DFT results

Within r²SCAN, GdRuOs in Imma is found to have a mass density of 13.71 g/cc, an E_compound − E_competing phases of 14 meV atom⁻¹, a crystal binding energy relative to isolated atoms of 6.38 eV/atom and a DOS at the Fermi level of 1.02 per eV per atom.

HgZnGeSe4 in I-4 was studied in r2SCAN+rVV10, where its mass density equals 6.19 g/cc, its E_compound − E_competing phases equals 19 meV atom⁻¹ and its crystal binding energy relative to isolated atoms equals 2.90 eV/atom.

LiMn2GeO6 in P-1 was studied in r2SCAN+U, where its mass density equals 4.58 g/cc and its E_compound − E_competing phases equals 21 meV atom⁻¹.

Within r²SCAN, manganese palladium fluoride (MnPdF6) in R-3 is found to have a mass density of 4.70 g/cc, an E_compound − E_competing phases of -55 meV atom⁻¹ and a crystal binding energy relative to isolated atoms of 3.79 eV/atom.

Tl2CuRhBr6 in I4/m (no spin) was studied in r2SCAN+rVV10, where its mass density equals 6.66 g/cc and its crystal binding energy relative to isolated atoms equals 2.99 eV/atom.

PdPtSi in I-4m2 was studied in r²SCAN, where its mass density equals 11.89 g/cc, its E_compound − E_competing phases equals 30 meV atom⁻¹, its crystal binding energy relative to isolated atoms equals 5.53 eV/atom and its DOS at the Fermi level equals 0.31 per eV per atom.

mercury cadmium oxide (HgCd4O5) in C2 was studied in r²SCAN, where its mass density equals 8.87 g/cc, its E_compound − E_competing phases equals 14 meV atom⁻¹ and its crystal binding energy relative to isolated atoms equals 2.98 eV/atom.

Within r²SCAN, uranium palladium arsenide (UPdAs2) in P4/nmm is found to have a mass density of 10.60 g/cc, an E_compound − E_competing phases of -20 meV atom⁻¹, a crystal binding energy relative to isolated atoms of 4.63 eV/atom and a DOS at the Fermi level of 0.43 per eV per atom.

Within PBE, Ca2MgWO6 in P21/c is found to have a mass density of 5.37 g/cc, an E_compound − E_competing phases of -15 meV atom⁻¹ and a crystal binding energy relative to isolated atoms of 6.00 eV/atom.

Sc3Ni4Al2Si2 in Immm was studied in PBE, where its mass density equals 4.82 g/cc, its E_compound − E_competing phases equals 82 meV atom⁻¹, its crystal binding energy relative to isolated atoms equals 5.01 eV/atom and its DOS at the Fermi level equals 0.58 per eV per atom.

hafnium cobalt silicide (HfCoSi) in Pnma was studied in r²SCAN, where its mass density equals 10.25 g/cc, its E_compound − E_competing phases equals -50 meV atom⁻¹, its crystal binding energy relative to isolated atoms equals 6.06 eV/atom and its DOS at the Fermi level equals 0.40 per eV per atom.

wurtz-kesterite Li2CoSnS4 was studied in PBE, where its mass density equals 3.09 g/cc, its E_compound − E_competing phases equals 73 meV atom⁻¹ and its crystal binding energy relative to isolated atoms equals 3.69 eV/atom. In experiments on Li2CoSnS4 (Pc), the density is 3.139 g/cm³ (monoclinic, calculated from X-ray cell).

lithium copper oxide (Li5CuO4) in C2/m was studied in r²SCAN, where its mass density equals 2.82 g/cc, its E_compound − E_competing phases equals 61 meV atom⁻¹ and its crystal binding energy relative to isolated atoms equals 3.99 eV/atom.

Cs2AgAlC6 in Pmm2 was studied in r²SCAN, where its mass density equals 3.21 g/cc and its crystal binding energy relative to isolated atoms equals 5.05 eV/atom.

Within r2SCAN+rVV10, ThTe2I2 in C2/m is found to have a mass density of 6.14 g/cc, an E_compound − E_competing phases of -10 meV atom⁻¹ and a crystal binding energy relative to isolated atoms of 4.02 eV/atom.

dysprosium silver antimonide (DyAgSb2) in P4/nmm was studied in r²SCAN, where its mass density equals 8.72 g/cc, its E_compound − E_competing phases equals -5 meV atom⁻¹ and its DOS at the Fermi level equals 0.26 per eV per atom.

the Y-Ni-Ag compound Y2Ni15Ag2 in R-3m was studied in r²SCAN, where its mass density equals 8.65 g/cc, its E_compound − E_competing phases equals 79 meV atom⁻¹, its crystal binding energy relative to isolated atoms equals 4.51 eV/atom and its DOS at the Fermi level equals 1.02 per eV per atom.

Within r²SCAN, ytterbium scandium arsenide (YbScAs) in I4/mmm is found to have a mass density of 7.09 g/cc, an E_compound − E_competing phases of 21 meV atom⁻¹, a crystal binding energy relative to isolated atoms of 4.11 eV/atom and a DOS at the Fermi level of 0.65 per eV per atom.

Within PBE, the Li-Sc-Pd compound LiSc2Pd in P4/mmm is found to have a mass density of 4.33 g/cc, a crystal binding energy relative to isolated atoms of 3.76 eV/atom and a DOS at the Fermi level of 0.98 per eV per atom.

Within r²SCAN, Eu2RuN2H2 in I4/mmm is found to have a mass density of 8.66 g/cc, an E_compound − E_competing phases of -18 meV atom⁻¹, a crystal binding energy relative to isolated atoms of 4.33 eV/atom and a DOS at the Fermi level of 0.70 per eV per atom.

Within r²SCAN, cesium palladium arsenide (CsPd2As2) in P4/mmm is found to have a mass density of 6.35 g/cc, a crystal binding energy relative to isolated atoms of 3.37 eV/atom and a DOS at the Fermi level of 0.84 per eV per atom.

Within PBE, thallium calcium selenide (Tl2Ca2Se3) in R-3m is found to have a mass density of 5.64 g/cc and a crystal binding energy relative to isolated atoms of 3.56 eV/atom.

Within r²SCAN, cubic double perovskite BYNO is found to have a mass density of 6.06 g/cc, an E_compound − E_competing phases of -68 meV atom⁻¹ and a crystal binding energy relative to isolated atoms of 6.56 eV/atom. In experiments on Ba2YNbO6 (Fm-3m), the density is 6.11 g/cm³.

Within r2SCAN+rVV10, thallium tin sulfide (Tl2SnS3) in P2_1/m is found to have a mass density of 6.80 g/cc, an E_compound − E_competing phases of 9 meV atom⁻¹ and a crystal binding energy relative to isolated atoms of 3.41 eV/atom. Experimentally, Tl2SnS3 (monoclinic, C2/m) has a density of 6.27 g/cm³.